First-principles data

ZnCd$_7$S$_7$Se (space group R3m, No. 160) by hybrid DFT (HSE06) → calculated smallest direct gap 2.106 eV